Relaxed structures from a DFT study of the reaction Al(CH3)2Cl* → Al(CH3)2* + Cl* on Al/Sc-terminated Al3Sc(111) precovered with 4.3 N(CH3)2 per nm²

They can include metastable forms and reference structures, such as a clean host or a free molecule. Learned potentials proposed many of the starting structures, and made any amorphous part.

A slab (Al48C10H30N5Sc16), relaxed in rev-vdW-DF2 with the first 32 atoms held:
109
Lattice="11.5808 0 0 -5.7904 10.0292 0 0 0 25" pbc="T T F"
Sc 0 0 6
Al 2.895 0 6
Sc 5.79 0 6
Al 8.686 0 6
Al -1.448 2.507 6
Al 1.448 2.507 6
Al 4.343 2.507 6
Al 7.238 2.507 6
Sc -2.895 5.015 6
Al 0 5.015 6
Sc 2.895 5.015 6
Al 5.79 5.015 6
Al -4.343 7.522 6
Al -1.448 7.522 6
Al 1.448 7.522 6
Al 4.343 7.522 6
Al 1.448 0.836 8.364
Al 4.343 0.836 8.364
Al 7.238 0.836 8.364
Al 10.133 0.836 8.364
Sc 0 3.343 8.364
Al 2.895 3.343 8.364
Sc 5.79 3.343 8.364
Al 8.686 3.343 8.364
Al -1.448 5.85 8.364
Al 1.448 5.85 8.364
Al 4.343 5.85 8.364
Al 7.238 5.85 8.364
Sc -2.895 8.358 8.364
Al 0 8.358 8.364
Sc 2.895 8.358 8.364
Al 5.79 8.358 8.364
Al 5.793 1.643 10.709
Sc 2.877 1.715 10.702
Al -1.451 4.197 10.701
Al 4.334 4.194 10.732
Al 7.235 4.169 10.67
Al -2.943 6.742 10.731
Sc -0.072 6.716 10.726
Al -4.409 9.228 10.733
Al 1.417 9.201 10.728
Al 4.31 9.201 10.741
Al -0.035 1.73 10.819
Al 1.458 4.209 10.848
Al 2.896 6.678 10.785
Sc 5.771 6.699 10.759
Al -1.518 9.183 10.798
Sc 8.69 1.709 10.946
Al 4.537 2.445 12.936
Al 5.924 4.863 12.925
Al 1.517 7.447 12.939
Al 2.749 0.014 12.953
Sc 8.693 4.976 12.979
Al -0.092 4.999 13.057
Al 2.799 9.798 13.079
Sc 11.498 0.023 13.176
Al -4.334 7.538 13.223
Sc -0.065 9.876 13.224
Al 1.503 2.587 13.268
Sc 3.006 5.011 13.417
Al -1.6 7.468 13.377
Al 4.432 7.505 13.409
Al -1.335 2.549 13.574
Al 7.186 2.514 13.754
N 2.235 3.472 14.944
N -0.927 8.546 14.943
N 10.601 1.167 15.001
N 3.958 6.394 15.019
H 3.842 2.086 15.2
H 8.527 0.789 15.347
H 1.129 1.275 15.319
H 5.465 4.87 15.268
H 0.653 7.153 15.255
H -2.643 9.784 15.306
H 0.701 4.916 15.35
H 2.586 7.952 15.494
N 7.054 2.757 15.604
H 8.036 4.63 15.6
C 0.211 0.966 15.836
C 3.172 2.726 15.798
C 5.035 5.743 15.789
C -0.076 7.738 15.834
C -1.963 9.101 15.837
C 9.487 0.791 15.88
C 1.332 4.177 15.871
H 5.903 1.04 15.962
H 5.863 6.446 16.015
C 3.25 7.238 15.996
H -5.471 9.923 16.108
C 7.748 3.817 16.298
H -2.585 8.299 16.285
H 3.862 9.817 16.305
H 3.806 3.41 16.387
H 0.646 3.49 16.401
H -0.683 7.025 16.429
C 6.447 1.822 16.52
H 2.641 2.071 16.518
H 0.483 8.381 16.541
H 1.919 4.716 16.635
H 3.975 7.815 16.601
H 9.401 1.501 16.724
H 2.65 6.631 16.7
H -1.493 9.668 16.663
H 0.144 1.526 16.791
H 8.678 3.486 16.812
H 4.639 5.375 16.754
H 7.105 4.283 17.076
H 7.18 1.306 17.179
H 5.718 2.319 17.197
